First-principles data

Q: What does r²SCAN give for the (100) surface of Au2GeBi2 in P-1 (7.9 Å film)?
A: The DOS near E_F (about ±0.2 eV) is 0.343 states/eV per atom.